Relaxed structures from a DFT study of the gas-phase ligand exchange Rh(C2H4)2(acac) + AlCl3 → Rh(C2H4)2Cl + Al(acac)Cl2; acac: acetylacetonate

They can include metastable forms and fragments. Learned potentials proposed many of the starting structures.

The products' complex (1 Al, 9 C, 3 Cl, 15 H, 2 O and 1 Rh atoms, singlet), relaxed in ωB97X-D3(BJ):
31
pbc="F F F"
Rh -0.121 2.098 -1.528
C -1.509 2.984 -2.843
H -2.455 3.052 -2.297
H -1.147 3.927 -3.263
C -1.08 1.762 -3.372
H -1.672 0.852 -3.233
H -0.38 1.734 -4.211
C 1.687 2.368 -2.578
H 2.426 1.738 -2.074
H 1.581 2.187 -3.651
C 1.287 3.587 -2.021
H 1.718 3.935 -1.076
H 0.862 4.374 -2.651
C -2.557 -2.712 2.791
H -2.405 -3.564 3.466
H -3.182 -3.02 1.939
H -3.097 -1.91 3.317
C -1.263 -2.161 2.265
O -1.381 -1.144 1.486
C -0.036 -2.721 2.624
H -0.017 -3.584 3.288
C 1.177 -2.149 2.198
C 2.496 -2.706 2.651
H 3.053 -3.047 1.765
H 3.085 -1.9 3.115
H 2.381 -3.539 3.357
O 1.238 -1.136 1.429
Al -0.127 -0.376 0.411
Cl 1.079 1.544 0.479
Cl 0.23 -1.441 -1.411
Cl -1.868 0.968 -0.371

An intermediate (1 Al, 9 C, 3 Cl, 15 H, 2 O and 1 Rh atoms, singlet), relaxed in ωB97X-D3(BJ):
31
pbc="F F F"
Rh -0.481 -1.435 -0.984
C 1.214 -2.511 -0.314
H 1.287 -3.494 -0.789
H 1.216 -2.54 0.779
C 1.617 -1.371 -1.016
H 2.009 -1.437 -2.034
H 1.895 -0.455 -0.483
C -0.443 -2.33 -2.877
H -1.011 -1.66 -3.53
H 0.576 -2.552 -3.208
C -1.093 -3.183 -1.979
H -0.597 -4.08 -1.599
H -2.186 -3.197 -1.928
C 0.643 4.297 1.535
H 1.232 4.253 2.46
H -0.249 4.923 1.704
H 1.224 4.765 0.728
C 0.167 2.946 1.087
O -0.255 2.85 -0.092
C 0.202 1.835 1.985
H 0.532 1.994 3.011
C -0.071 0.552 1.568
C 0.121 -0.628 2.473
H 1.114 -1.07 2.294
H 0.069 -0.328 3.527
H -0.642 -1.391 2.26
O -0.485 0.286 0.35
Al -1.378 1.478 -0.795
Cl -2.633 -0.523 -1.281
Cl -0.463 1.505 -2.725
Cl -3.132 2.499 -0.13

The reactants' complex (1 Al, 9 C, 3 Cl, 15 H, 2 O and 1 Rh atoms, singlet), relaxed in ωB97X-D3(BJ):
31
pbc="F F F"
Rh -0.917 -0.565 -0.544
C -0.996 -2.619 -1.02
H -1.942 -2.895 -1.495
H -0.751 -3.186 -0.116
C 0.015 -2.001 -1.763
H 1.052 -2.061 -1.416
H -0.106 -1.802 -2.831
C -2.811 -0.304 -1.351
H -3.325 0.403 -0.691
H -3.344 -1.243 -1.527
C -1.848 0.159 -2.267
H -1.622 1.228 -2.336
H -1.63 -0.415 -3.171
C -0.312 3.531 0.937
H -1.349 3.812 0.715
H -0.138 3.604 2.023
H 0.388 4.223 0.444
C -0.049 2.113 0.504
O -1.024 1.417 0.167
C 1.33 1.661 0.521
H 2.1 2.433 0.569
C 1.738 0.368 0.634
C 3.176 -0.028 0.759
H 3.417 -0.757 -0.029
H 3.328 -0.525 1.729
H 3.849 0.836 0.685
O 0.884 -0.665 0.683
Al 0.377 -1.509 2.218
Cl 1.058 -3.503 2.077
Cl -1.75 -1.324 2.082
Cl 1.203 -0.386 3.811

The products' complex (1 Al, 9 C, 3 Cl, 15 H, 2 O and 1 Rh atoms, singlet), relaxed in ωB97X-D3(BJ):
31
pbc="F F F"
Rh 1.754 1.841 -0.536
C 1.533 2.695 -2.448
H 0.939 1.977 -3.021
H 1.125 3.708 -2.411
C 2.89 2.464 -2.197
H 3.558 3.297 -1.961
H 3.384 1.57 -2.59
C 2.524 3.451 0.586
H 2.822 3.042 1.557
H 3.31 3.996 0.054
C 1.176 3.689 0.298
H 0.89 4.422 -0.461
H 0.398 3.458 1.032
C -1.183 -4.396 -0.96
H -0.176 -4.838 -0.909
H -1.929 -5.132 -0.634
H -1.364 -4.123 -2.011
C -1.208 -3.147 -0.127
O -0.335 -2.26 -0.451
C -2.112 -2.994 0.924
H -2.824 -3.79 1.137
C -2.074 -1.86 1.756
C -2.993 -1.736 2.938
H -3.628 -0.847 2.794
H -2.39 -1.562 3.842
H -3.625 -2.623 3.074
O -1.268 -0.891 1.576
Al -0.229 -0.517 0.074
Cl 1.102 0.684 1.466
Cl -1.602 0.77 -0.944
Cl 1.533 -0.348 -1.446

An intermediate (1 Al, 9 C, 3 Cl, 15 H, 2 O and 1 Rh atoms, singlet), relaxed in ωB97X-D3(BJ):
31
pbc="F F F"
Rh -1.026 -0.675 -0.286
C -1.396 -2.749 -0.62
H -2.363 -2.912 -1.104
H -1.26 -3.251 0.341
C -0.29 -2.347 -1.362
H 0.718 -2.522 -0.972
H -0.357 -2.199 -2.442
C -2.807 -0.27 -1.228
H -3.311 0.518 -0.657
H -3.438 -1.134 -1.457
C -1.721 0.067 -2.083
H -1.408 1.113 -2.185
H -1.51 -0.547 -2.963
C -0.44 3.522 0.846
H -0.076 3.713 1.869
H 0.084 4.22 0.175
H -1.523 3.693 0.805
C -0.122 2.096 0.476
O -1.079 1.308 0.36
C 1.274 1.761 0.293
H 1.968 2.596 0.19
C 1.814 0.51 0.384
C 3.288 0.259 0.291
H 3.475 -0.489 -0.494
H 3.637 -0.166 1.246
H 3.852 1.176 0.075
O 1.084 -0.582 0.59
Al 0.858 -1.48 2.136
Cl -1.276 -1.278 2.341
Cl 1.938 -0.462 3.639
Cl 1.413 -3.488 1.796
